r²SCAN run on hexagonal Mg₂Ag₃Cd₃ in P6̄m2 finished: lattice constant a = 6.042 Å, lattice constant c = 4.793 Å
r²SCAN run on rhombohedral CaZnAsH in R3̄m, (112̄0)-oriented surface, film thickness 6.1 Å finished: ionization potential = 4.29 eV
r2SCAN+rVV10 run on trigonal NbCoTe₂ in P3m1, neutral cobalt vacancy defect, calculated in a cell of 36 atoms finished: net spin moment of the cell = 1 μB, largest spin moment on one atom = 0.127 μB
BEEF-vdW run on tetragonal IrCoAl₂ in P4/mmm finished: density of states within about 0.4 eV of the Fermi level = 0.319 states/eV per atom, spin polarisation near the Fermi level = 15.53 %, largest spin moment on one atom = 0.498 μB
GGA-PBEsol run on AlB2, (10-11) film, about 10 Å thick, with In for the outermost Al (remark: doubtful) finished: work function = 3.44 eV
GGA-PBEsol run on tetragonal UCo₅Si₃ in P4/mmm finished: lattice constant a = 3.845 Å, lattice constant c = 7.550 Å
PET-OMat-S (machine-learned potential) run on trigonal In₃GaP₃As in P3m1, neutral arsenic vacancy defect, 32-atom simulation cell, with respect to the elemental phases finished: formation energy = 1.81 eV
HSE run on rhombohedral La₈PtAs₃Te₄ in R3̄m, substitutional selenium impurity at the tellurium site (site 1 of 2), 1/8 substitution finished: density of states within about 0.4 eV of the Fermi level = 0.492 states/eV per atom
r²SCAN run on orthorhombic Sc₃ZnC in Cmcm finished: density of states within about 0.4 eV of the Fermi level = 0.904 states/eV per atom, shear modulus (Hill average) = 43.85 GPa, Young's modulus (Hill average) = 111.8 GPa, Poisson's ratio (Hill average) = 0.275, longitudinal speed of sound in a polycrystal = 6.010 km/s, transverse speed of sound in a polycrystal = 3.351 km/s
GGA-PBEsol run on ScTi2Ru3 in P4/mmm, (110) surface, 8.7 Å film (remark: doubtful) finished: density of states within about 0.2 eV of the Fermi level = 0.804 states/eV per atom
optB88-vdW run on trigonal HgZn₃Se₄ in P3m1, (112̄0)-oriented surface, film thickness 8.1 Å (remark: doubtful: it includes the strain energy of another functional's geometry) finished: surface energy = 0.38 J/m²
OFR2 run on tetragonal Hf₂PdCu₂ in P4/mbm, substitutional cadmium impurity at the palladium site, 1/6 substitution finished: density of states within about 0.4 eV of the Fermi level = 0.763 states/eV per atom
revPBE0 run on orthorhombic SrCaSe₂S₂ in Pnc2 (remark: doubtful: it includes the strain energy of another functional's geometry) finished: energy of mixing from SrCaSe4 and SrCaS4 in the P4/nbm structure = 17.61 meV/atom
GGA-PBEsol run on tetragonal Ag₂CuSnSe₄ in I4̄2m, (100)-oriented surface, film thickness 11.4 Å finished: density of states within about 0.2 eV of the Fermi level = 0.413 states/eV per atom
GGA-PBEsol run on RbCaSb, (100) surface slab, with a thickness of about 11 Å finished: lattice constant a = 5.327 Å, lattice constant b = 8.388 Å, mean distance to the nearest neighbour = 3.231 Å, height between the outermost atoms = 7.848 Å
GGA-PBEsol run on Cu2FeSnS4 in I-42m, Mn substituting for Cu, 1 in 8 (remark: not the ground state; doubtful: the moment doesn't fit the electron count, so bands are partly filled on this k-mesh) finished: density of states within about 0.4 eV of the Fermi level = 0.449 states/eV per atom, spin polarisation near the Fermi level = -46.40 %, net spin moment of the cell = 19.1 μB, largest spin moment on one atom = 4.003 μB
HSE run on hexagonal PdAuO₂ in P6₃/mmc, substitutional gallium impurity at the gold site, 1/8 substitution finished: substitution energy = -1.43 eV
PBEsol+DMFT run on tetragonal Fe₂Al in I4₁/amd finished: largest lasting moment of a d shell in the paramagnet = 1.831 μB, largest instantaneous moment of a d shell = 2.347 μB
r2SCAN+D3(BJ)-ATM run on cubic Cs₂MoBr₆ in Fm3̄m, neutral helium interstitial, calculated in a cell of 36 atoms finished: density of states within about 0.4 eV of the Fermi level = 0.417 states/eV per atom, spin polarisation near the Fermi level = 99.88 %, net spin moment of the cell = 8 μB, largest spin moment on one atom = 1.708 μB
r²SCAN run on monoclinic H₂Cd₂SO₆ in C2/c finished: lattice constant a = 11.60 Å, lattice constant b = 7.753 Å, lattice constant c = 6.486 Å, β of the conventional cell = 116.8 °
r²SCAN run on monoclinic Be₂Zn₄SeTe₅ in Cm, neutral beryllium vacancy defect (next to 4 Te), calculated in a cell of 36 atoms finished: mean outward shift of the defect site's first shell of neighbours = -0.012 Å, largest shift of a host atom = 0.138 Å
GGA-PBEsol run on tetragonal BeP₂ in P4₁2₁2, (001)-oriented surface, film thickness 8.5 Å finished: electron affinity = 4.30 eV
GGA-PBEsol run on tetragonal RhBi₄ in P4/nbm finished: volume = 26.5 Å³ per atom
GGA-PBEsol run on tetragonal Fe₂PtPdNi₂ in P4/mmm, (110)-oriented surface, film thickness 5.6 Å (remark: doubtful) finished: spin polarisation near the Fermi level = -51.77 %
PET-OMat-S (machine-learned potential) run on rhombohedral La₂RhSe in R3̄m (remark: without LO-TO splitting) finished: highest zone-center phonon frequency = 140 cm⁻¹
r2SCAN+SOC run on TiTa2 in I4/mmm finished: volume = 17.7 Å³ per atom
HISS run on orthorhombic perovskite NaFeF₃, (001)-oriented surface, film thickness 8.1 Å finished: net magnetic moment = 0.80 μB per atom
r²SCAN run on orthorhombic MgZnRhO₄ in Imma, substitutional iridium impurity at the rhodium site, 1/4 substitution finished: lattice constant a = 5.910 Å, lattice constant b = 6.099 Å, lattice constant c = 8.387 Å, mean distance from the doped site to its 6 nearest neighbours = 1.987 Å, change in volume per atom = 0.541 %
HSE run on monoclinic RbLiCd₃O₄ in Cm, (010)-oriented surface, film thickness 7.3 Å finished: computed smallest direct gap = 2.268 eV
HSE run on rhombohedral LiSr₃NbO₆ in R3̄c, substitutional platinum impurity at the lithium site, 1/4 substitution finished: computed widest gap near the Fermi level = 2.535 eV, computed gap between filled and empty levels = 2.535 eV, net spin moment of the cell = 1 μB, largest spin moment on one atom = 0.680 μB
HSE run on cubic TaRhCoZn in F4̄3m, (110)-oriented surface, film thickness 8.5 Å finished: net magnetic moment = 0.23 μB per atom
SG4 run on Ca5Zn4Ga in P4/mmm, (101) surface, 10.6 Å film finished: work function = 3.01 eV